Crystal	System	Theory	Remark	Result
aqueous [SrF(H2O)7]⁺	distorted square antiprismatic, singlet	B3LYP-D4/C-PCM with no outer waters	-	Sr-F distance 2.393 Å; r_min(Sr–O_water) 2.615 Å; greatest strontium–oxygen bond length to an aqua ligand 2.848 Å
amorphous In-Ga-Zn oxide (In:Ga:Zn = 2:3:1)	O atom (bonded to 1 In and 2 Ga; 3.28 Å from the defect) at an O vacancy (charge +2; the missing O was bonded to 1 In, 2 Ga and 1 Zn; nearest metals Ga at 1.9 Å, Ga at 2.2 Å, Zn at 2.3 Å, In at 2.7 Å and Ga at 3.0 Å)	HSE06 on r2SCAN geometries	such values missed their lab check; a learned potential made the glass	¹⁷O quadrupolar coupling constant C_Q 6.04 MHz
amorphous In-Ga oxide (In:Ga = 1:5)	O atom (bonded to 3 Ga; 2.38 Å from the defect) at interstitial H (charge +1; as a hydroxyl; nearest metals Ga at 2.3 Å, Ga at 2.4 Å, Ga at 2.5 Å, Ga at 2.8 Å and Ga at 3.4 Å)	r²SCAN	not checked against measurements; a learned potential made the glass; includes a lasting rearrangement of the glass; without the cell's charged background, about 0.2 eV higher per unit of positive charge; with the core hole its sign may differ	initial-state O 1s binding energy relative to the average for oxygen in the defect-free film -0.19 eV; change in the atom's initial-state O 1s binding energy on introducing the defect 0.07 eV
ScF3(100) at its sixfold site	reaction ScI2* + F* → Sc vacancy + ScFI2(g) at a top Sc atom (originally bonded to 6 F), 1.62 nm² cell	rev-vdW-DF2//r2SCAN+rVV10	not checked against measurements; includes a rearrangement of the surface; the vacancy's form may be peculiar to r2SCAN+rVV10	etch product desorption energy 4.42 eV
a free-standing (011) film of 8 cation layers cut from polar orthorhombic (Pca21) ZrO2	polar axis c, with 3 HCl taken up on each face per 38 Å² cell	r2SCAN+rVV10	not checked against measurements; it may have no barrier to the lower form; only metastable	vertical distance from cation layer 1 to cation layer 2, counted from the surface with positive bound charge 1.629 Å; vertical distance from cation layer 2 to cation layer 3, counted from the surface with positive bound charge 1.870 Å; vertical distance from cation layer 3 to cation layer 4, counted from the surface with positive bound charge 1.791 Å; vertical distance from cation layer 4 to cation layer 5, counted from the surface with positive bound charge 1.836 Å; vertical distance from cation layer 5 to cation layer 6, counted from the surface with positive bound charge 1.767 Å; vertical distance from cation layer 6 to cation layer 7, counted from the surface with positive bound charge 1.920 Å
gaseous MgH(NHMe)	name: hydrido(methylamido)magnesium	ωB97M-V without VV10//ωB97X-D3(BJ)	not checked against measurements	rotationally averaged electronic polarisability in the static limit 7.78 Å³
aqueous cleavage of the Si-Si bond of SiH3-SiH3 (a cluster model of silicon) by HF with H3O⁺	with 3 extra waters treated explicitly, 1 mol L⁻¹ preassembled etchant, direct pathway involving no adduct	DLPNO-CCSD(T)/CBS//B3LYP-D4 plus ωB97M-V/SMD solvation	this method missed its lab check; the change with temperature is unreliable	base-10 logarithm of the per-bond Eyring rate in s⁻¹ at 80 °C and a pre-associated etchant concentration of 1 mol L⁻¹ -9.9
cubic BAs	substitutional cobalt impurity at the boron site (Co_B), defect density 1e20 cm-3, -1 charge state, 3 unpaired spins, electron-phonon scattering not included	r2SCAN + T-matrix and Boltzmann transport	this method missed its lab check on dopants that give free carriers; leaves out scattering by the defect's spin or reorientation	average rate of phonon scattering by defects at 1.5 THz 0.32 ns⁻¹; average rate of phonon scattering by defects at 2 THz 1.2 ns⁻¹; average rate of phonon scattering by defects at 3 THz 15 ns⁻¹; average rate of phonon scattering by defects at 4 THz 150 ns⁻¹; average rate of phonon scattering by defects at 6 THz 62 ns⁻¹; average rate of phonon scattering by defects at 8 THz 35 ns⁻¹